DFT results

Within vdW-DF-cx, Li2ScMnS4 [P2/m] is found to have a mean density of states in a window of roughly ±0.4 eV centred on E_F of 0.231 states/eV per atom, a spin polarization near E_F of 85.12 % and a largest atomic spin magnetic moment of 3.675 Bohr magnetons.

A Mo_{Mn} center in Mn-Au-Ag compound MnAu4Ag [P4/mmm] (1 in 4) was studied in PBEsol (remark: not the ground state; doubtful), where its mean density of states in a window of roughly ±0.4 eV centred on E_F equals 0.408 states/eV per atom, its spin polarization near E_F equals -7.55 %, its total spin moment per cell equals 10.12 Bohr magnetons and its largest atomic spin magnetic moment equals 3.961 Bohr magnetons.

Within PBEsol, a neutral Zr_{Zn} center in Zr-Co-Zn compound ZrCo2Zn [P4/mmm] (32-atom cell) is found to have a mean density of states in a window of roughly ±0.4 eV centred on E_F of 0.404 states/eV per atom.

An In_{Al} center in Ti2MoAlC2 (titanium molybdenum aluminum carbide) [P63mc] (1 in 8) was studied in HSE06, where its mean density of states in a window of roughly ±0.4 eV centred on E_F equals 0.259 states/eV per atom.

Within HSE12s, a neutral C vacancy (site 3 of 3) in TaNbCN [P3m1] (48-atom cell) is found to have a mean density of states in a window of roughly ±0.4 eV centred on E_F of 0.314 states/eV per atom.

Within r2SCAN, Hf2Zr2C3 [P-1] is found to have a mean density of states in a window of roughly ±0.4 eV centred on E_F of 0.316 states/eV per atom.

Y6AuSe5 [C2/m] was studied in HSE06, where its mean density of states in a window of roughly ±0.4 eV centred on E_F equals 0.305 states/eV per atom.

A neutral Sc vacancy (8-fold site) in Sc4AgZnGa2 [R-3m] (32-atom cell) was studied in LDA, where its mean density of states in a window of roughly ±0.4 eV centred on E_F equals 0.763 states/eV per atom.

Within HISS, a Bi_{Sn} center in A15 Mo3Sn [Pm-3n] (1 in 8) is found to have a mean density of states in a window of roughly ±0.4 eV centred on E_F of 0.435 states/eV per atom.

Within HISS, a neutral O_{i} center in Mg-Zn-In compound Mg5Zn2In [Fmmm] (32-atom cell) is found to have a mean density of states in a window of roughly ±0.4 eV centred on E_F of 0.308 states/eV per atom.

the Au-Ag compound Au2Ag [Fddd] was studied in r2SCAN, where its mean density of states in a window of roughly ±0.4 eV centred on E_F equals 0.281 states/eV per atom.

Within HSE12s, a Cd_{Zn} center in Zn-Ga compound Zn3Ga5 [R-3m] (1 in 12) is found to have a mean density of states in a window of roughly ±0.4 eV centred on E_F of 0.318 states/eV per atom.

Within LDA, As substituting for Ge (9-fold site) in Sc3Pd2Ge4 [C2/m] (1 in 12) is found to have a mean density of states in a window of roughly ±0.4 eV centred on E_F of 0.382 states/eV per atom.

A neutral Va_{Zn} center in Sc-Zn-Ga compound ScZnGa5 [P4/mmm] (28-atom cell) was studied in r2SCAN+SOC, where its mean density of states in a window of roughly ±0.4 eV centred on E_F equals 0.331 states/eV per atom.

Within HSE06, a neutral Va_{Al} center in La6Al2O (lanthanum aluminum oxide) [Fm-3m] (36-atom cell) is found to have a mean density of states in a window of roughly ±0.4 eV centred on E_F of 0.802 states/eV per atom.

Fe8Co2Si (iron cobalt silicide) [C2/m] was studied in OFR2, where its mean density of states in a window of roughly ±0.4 eV centred on E_F equals 0.682 states/eV per atom, its spin polarization near E_F equals -20.81 % and its largest atomic spin magnetic moment equals 2.579 Bohr magnetons.